At the PBEsol level, Pt6ZnGa intermetallic (space group Cmmm) shows an isotropic aggregate VS of 1.395 km s⁻¹ and a θD^el of 192.5 K.

According to PET-OMat-S (machine-learned potential), the lanthanum silver cadmium arsenide LaAgCdAs2 (space group P3m1) has a bulk elastic modulus of 62 GPa.

According to LDA, Y3In (space group P4/mmm) (remark: without LO-TO splitting) has a highest phonon wavenumber at q = 0 (without LO–TO splitting) of 156 cm^-1.

According to LDA, ordered Cd0.5Zn0.5Te (space group R3m) (remark: doubtful: it includes the strain energy of another functional's geometry) has a formation energy per atom of -0.3 eV per atom.

According to rVV10, TeSe2 (space group C2) (-2% strain applied along the [010] axis) (remark: doubtful: it relaxed to a cell whose proportions differ from the given one's by over 8%) has a calculated E_gap of 0.3 eV.

At the r2SCAN+SOC level, the cesium zinc fluoride Cs2ZnF5 (space group P4/mmm) (biaxially strained by -2% in the (001) plane) shows a strain energy of 1.518 meV per atom and a mean in-plane stress σ∥ (positive = tensile) of -0.619 GPa.

According to MACE-MPA-0 (machine-learned potential), CsSeO4 (space group P-1) has a Voigt–Reuss–Hill shear modulus of 4.95 GPa, an aggregate Young's modulus Y (VRH) of 12.85 GPa, a Poisson's ratio νH in the Hill approximation of 0.297, a longitudinal sound speed in the polycrystalline material of 2.180 km s⁻¹, an isotropic aggregate VS of 1.171 km s⁻¹ and a θD^el of 140.8 K.

At the PET-OMat-S (machine-learned potential) level, CaCu2Al intermetallic (space group P6_3/mmc) shows a stiffness matrix element C44 of 17.69 GPa, a Poisson's ratio νH in the Hill approximation of 0.248, a longitudinal sound speed in the polycrystalline material of 4.700 km s⁻¹, an isotropic aggregate VS of 2.719 km s⁻¹ and a θD^el of 334.4 K.

According to PET-OMat-S (machine-learned potential), the potassium barium phosphide KBaP (space group F-43m) has an average volume per atom of 38 Å³ per atom.

At the PBEsol level, the cesium gold arsenide Cs2AuAs (space group Cmcm) (biaxially strained by -1.5% in the (001) plane) shows a strain energy of 1.912 meV per atom and a mean in-plane stress σ∥ (positive = tensile) of -0.597 GPa.

According to QSGW, B2NP (space group R3m) (+4.5% biaxial strain in the (10-10) plane) has a calculated Eg^dir of 1.858 eV.

At the mBJ level, the lithium barium silver arsenide LiBa2AgAs2 (space group P-6m2) shows a hole effective mass mh* harmonically averaged over directions of 0.183 m_e.